DFT results

bare Mo(110) vs. methylated amorphous SiO₂ standing in for SiOCH, σ(Si-CH₃) = 2.8 nm⁻², σ(OH) = 1.4 nm⁻², initial uptake of MoCl5 after the inhibitor pyridine (100 Pa; a layer with a one-molecule gap in each cell wherever it stays), precursor at 10 Pa
functional: transition-state theory on optB88-vdW//r2SCAN+rVV10 (no better than guessing on published processes)
remark: r2SCAN+rVV10 missed its lab check on sticking probabilities; first steps on ideal surfaces, not a film's selectivity; one patch of a glass that a learned potential made; the limits are for a further step that takes 1 s or no time; the slab may have a lower form; this approach missed its lab check on selectivity; uptake on Mo(110) may be too high
lower limit of log10 of the uptake rate on Mo(110) over that on SiOCH (550 °C): 0.6
upper limit of log10 of the uptake rate on Mo(110) over that on SiOCH (550 °C): 3.2